Calculated properties

harmonic transition-state theory on rev-vdW-DF2 predicts that the reaction Ru(EtCp)(dmpd)* → Ru(dmpd)* + (EtCp)* on Ru(0001) precovered with 7.5 O per nm² (1.59 nm² cell, dmpd: 2,4-dimethylpentadienyl) (remark: this method missed its lab check on clean surfaces' barriers; DFT didn't follow the whole path; may be too fast, as any rise to the separated fragments isn't counted) has a log10 of the forward rate constant in s⁻¹ (200 °C) of -2.6, a log10 of the forward rate constant in s⁻¹ (300 °C) of 0.1 and a log10 of the forward rate constant in s⁻¹ (400 °C) of 2.1.

rev-vdW-DF2//PBE0-D3(BJ) predicts that the gas-phase reaction SiH3Cl → SiHCl + H2 (remark: the same calculation in ωB97M-V missed its lab check on main-group barriers) has an activation enthalpy at 298 K (one step) of 229.9 kJ/mol.

r²SCAN ΔSCF on r²SCAN+rVV10 geometries gives an O atom (bonded to Si and Cl of the surface) of reacted atomic O (turned into ClO (with Cl from the slab, on Si)) on Cl-terminated α-cristobalite SiO<sub>2</sub>(101) (4.9 Cl/nm²) (θ = 0.61 nm⁻²) (remark: not checked against measurements; other products may be lower) an initial-state part of the O 1s shift (relative to O bonded to 2 H in gaseous H2O) of 2.22 eV.

r²SCAN+rVV10 gives the reaction N-H* + HfCp(NMe2)3 → N-Hf(C5H5)(NMe2)2* + HNMe2 (HfCp(NMe2)3 = (cyclopentadienyl)tris(dimethylamido)hafnium) at a full inhibitor layer of acetic acid (bound by AcOH + NH2* → C2H3O2* + NH3; 4.3 per nm²) on amorphous Si<sub>3</sub>N<sub>4</sub>, surface groups: 4.3 NH<sub>2</sub>/nm² + 4.3 NH/nm² (slab cell with a surface area of 1.16 nm²) (remark: not checked against measurements; its edge-sharing tetrahedra may be unusually reactive; one patch of a glass that a learned potential made; the slab has a lower form) a reaction energy (from the separated reactants to the separated products) of 0.28 eV.

ωB97X-D3(BJ) predicts that gaseous MoOBr (name: bromooxomolybdenum) has a harmonic wavenumber (mode 1 of 3 in ascending order) of 135 cm-1, a harmonic wavenumber (mode 2 of 3 in ascending order) of 297 cm-1 and a harmonic wavenumber (mode 3 of 3 in ascending order) of 1056 cm-1.

r2SCAN meta-GGA gives nitrogen at the coherent interface between Ir(111) and Ru(0001) (Γ = 1/0.77 atoms/nm², 1:1 interface supercell, twisted by 0°, Ru lattice strained 0.5% and 0.5%) (remark: not checked against measurements; an idealized interface, with no sites tried inside the Ru) a segregation energy from an interstitial site in bulk Ir (negative if bound) (most stable site) of -0.74 eV.

r2SCAN meta-GGA predicts that an In atom (bonded to 4 O; to 5 O without the defect; 2.56 Å from the defect) at an O vacancy holding two H (charge 0; as two H on metals; the missing O was bonded to 3 In and 1 Zn; nearest metals In at 1.9 Å, In at 2.5 Å, In at 2.5 Å, Zn at 2.6 Å and In at 3.6 Å) in amorphous In-Ga-Zn-O (In:Ga:Zn = 5:1:3) (remark: not checked against measurements; a learned potential made the glass; with the core hole its sign may differ) has an initial-state In 1s binding-energy shift (relative to its element's mean in the defect-free film) of 0.47 eV and an initial-state In 1s binding-energy shift (relative to the same atom without the defect) of 0.27 eV.

r²SCAN+rVV10 gives a freestanding (001)-oriented tetragonal Hf<sub>0.5</sub>Zr<sub>0.5</sub>O<sub>2</sub> (P42/nmc) thin film with a thickness of 3 cation layers (hkl relative to a 3.6 Å × 3.6 Å × 5.2 Å cell, alternating Hf and Zr cation planes, unpassivated) (remark: not checked against measurements) a spacing between cation layers 1 and 2 (counted from the surface, mean of both faces) of 2.647 Å.

ωB97M(2)//PBE0-D3(BJ) gives the gas-phase reaction [BCl2(NEt2)]2 → 2 BCl2(NEt2) (remark: not checked against measurements) a dissociation enthalpy at 298 K of 46.8 kJ/mol.

r²SCAN+rVV10 predicts that the removal of one surface atom as GeF4(g) on Si<sub>0.5</sub>Ge<sub>0.5</sub>(100)-(2×1), one Cl per dimer atom, with 4.9 Cl per nm² then replaced by F (A = 1.23 nm² per surface cell) (remark: not checked against measurements; a rebuilt layer, which a real surface needn't reach; an upper bound; one random arrangement of the alloy) has a removal energy (at the easiest site found, with any ligands taken from the surface) of 6.38 eV.

r²SCAN ΔSCF on r²SCAN+rVV10 geometries gives a surface Ni atom (bonded to 4 Si, and to C and Zn of the adsorbate; 0.3 Å above the adsorbate-free surface's top heavy atom) beside intact adsorbed ZnMe2 on clean NiSi(010) (Pnma setting, b the shortest axis) (θ = 0.89 nm⁻²) (remark: its lab check passed, but had no case like this; the thin slab distorts; the surface is metastable, as it has a lower form; its calibration, in a metal, may not carry over; at best metastable, as a reacted form is lower) a core-level Ni 2p3/2 binding energy (from the Fermi level, calibrated to one measured line) of 852.87 eV.

HSE06 hybrid DFT gives V_N defect in the interface region of Al<sub>2</sub>O<sub>3</sub> on GaN(0001) (3.5 Å into the GaN from interface 2, the N face, (000-1), of GaN against Al2O3, at a site bonded to 4 Ga, Fermi level at the VBM of GaN, against N2 molecules) (remark: one site in one model; not checked against measurements) a formation energy (charge +2) of 0.26 eV, a formation energy (charge +1) of 0.86 eV, a formation energy (charge 0) of 3.95 eV and a formation energy (charge -1) of 7.02 eV.

ωB97M-V//r²SCAN+rVV10 gives the reaction O-ZnEt* + H2O → O-Zn(OH)* + C2H6 (co-reactant's ligand exchange; following O-H* + ZnEt2 → O-ZnEt* + C2H6; the grafted Zn is bonded to one O and one OH of the surface) on hydroxylated (0001) surface of wurtzite-type ZnO, bearing 5.6 bridging OH groups per square nanometre (lateral cell area of 1.08 nm²) (remark: not checked against measurements; the polar slab has an unscreened field) an adsorption energy before reaction (negative if bound) of -1.13 eV, a reaction energy (from the separated reactants to the separated products) of -0.95 eV, a reaction energy (from the separated reactants to the adsorbed products, before desorption) of -1.32 eV and a desorption energy of the gaseous product of 0.37 eV.

rev-vdW-DF2 gives the reaction Ir(CH2CHCH2)2* → Ir(CH2CHCH2)(CH2CHCH)* + H* on Ir(111) (remark: this method missed its lab check; the barrier may be far too high, as the path may not begin at the reactant's lowest pose) an activation barrier from the adsorbed reactant of 0.65 eV.

r²SCAN ΔSCF on r²SCAN+rVV10 geometries predicts that a surface Zr atom (bonded to 5 F and 3 O; 1.8 Å below the surface's top heavy atom; one of 3 alike) of monoclinic ZrO<sub>2</sub>(-111) fluorinated to 18.0 F atoms/nm² (remark: its lab check passed, but had no case like this; the surface is metastable, as it has a lower form; its calibration, in a metal, may not carry over; less sure for a transition metal in a compound) has a core-level Zr 3d5/2 binding energy (from the vacuum level, calibrated to one measured line) of 189.86 eV.

CCSD(T)//PBE0-D3(BJ) gives the gas-phase reaction Ga(allyl) → Ga + allyl (remark: not checked against measurements; the program warned about an electronic state) a bond dissociation enthalpy at 298 K of 223.2 kJ/mol.

B2GP-PLYP-D3(BJ)//ωB97X-D3(BJ) gives the gas-phase dissociative electron attachment e⁻ + V(NH2)2 → V(NH2)⁻ + NH2 (remark: not checked against measurements) a thermochemical threshold energy at 0 K of 3.19 eV.

PBE0-D3(BJ)//ωB97X-D3(BJ) gives gaseous CuCl(N2) (name: chloro(dinitrogen)copper) (remark: not checked against measurements) a vertical ionization energy of 9.83 eV, an adiabatic ionization energy of 9.80 eV, a vertical electron affinity of 0.24 eV, an adiabatic electron affinity of 0.63 eV and an anion vertical detachment energy of 1.28 eV.

RPBE//rev-vdW-DF2 gives the reaction CHCHCHCHCCC* + O* → CCHCHCHCCC* + OH* on Mo(110) an activation barrier from the separately adsorbed reactants of 1.41 eV.

HSE06-D3(BJ)//r²SCAN+rVV10 predicts that the reaction NH2* → NH* + H* (decomposition of an adsorbed fragment; the group's H moves to a surface N atom that is three or more bonds from its site, and its N atom bonds to a surface Ga atom that is two bonds from its site) at two bonded surface atoms (Ga-NH2 and N-H) on otherwise clean GaN(11-20) (1.14 nm² cell) (remark: r2SCAN+rVV10 missed its lab check on barriers) has an activation barrier of 1.80 eV and a reverse barrier of 0.09 eV.

LAK on r²SCAN geometries predicts that an O atom (of a hydroxyl; neighbours Zn at 1.98 Å (which has 5 O), Zn at 2.05 Å (4 O), In at 2.33 Å (6 O); H at 1.002 Å; 1.0 Å from the defect) at interstitial H (charge +1; as a hydroxyl; nearest metals Zn at 2.2 Å, Zn at 2.4 Å, Zn at 2.5 Å, Ga at 2.5 Å and In at 2.7 Å) in amorphous In-Ga-Zn-O (In:Ga:Zn = 1:1:2) (remark: such values missed their lab check; a learned potential made the glass) has a quadrupole coupling C_Q of ¹⁷O of -4.19 MHz and a field-gradient asymmetry η of 0.05.

RPBE ΔSCF on r²SCAN+rVV10 geometries gives a surface Ti atom (bonded to H and 7 Si, and to C and Al of the adsorbate; 0.1 Å above the adsorbate-free surface's top heavy atom) beside intact adsorbed AlMe3 on bare C54-phase TiSi<sub>2</sub>(001) (θ = 0.64 nm⁻²) (remark: its lab check passed, but had no case like this; the thin slab distorts; the surface is metastable, as it has a lower form; a bond of the surface opens) a core-level Ti 2p3/2 binding-energy shift (relative to the substrate's own line) of 0.51 eV.

r²SCAN-D4/SMD//B3LYP-D4 gives hydrolysis of the Si–N bond in the silicon nitride cluster model Si(NH<sub>2</sub>)<sub>3</sub>-N(SiH<sub>3</sub>)<sub>2</sub> by water in aqueous solution (+3 explicit H2O, pure H2O, associative) (remark: this method missed its lab check; in ωB97M-V/SMD it lies below a neighboring minimum, so is no barrier from that side) a Gibbs energy of the second transition state relative to the separated reactants (H transfer, 25 °C) of 36.9 kJ/mol.

r²SCAN+rVV10 gives perovskite-type SrTiO<sub>3</sub> in which barium replaces 1 of the strontium atoms in 4 formula units (film with 0% biaxial strain in the (001) plane, Pm symmetry, pseudocubic frame with a ≤ b) (remark: this method missed its lab check; for one orientation of the dopants; the cell is polar, so this may be a frozen ferroelectric's response; r2SCAN+rVV10 missed a lab check of how strain shifts anatase's soft mode; omits the quantum motion that keeps real SrTiO3 non-polar) a soft-mode frequency along a of 89 cm-1, a soft-mode frequency along b of 89 cm-1, a soft-mode frequency along c of 89 cm-1, a soft-mode share of the ionic permittivity along a of 0.13, a soft-mode share of the ionic permittivity along b of 0.13 and a soft-mode share of the ionic permittivity along c of 0.77.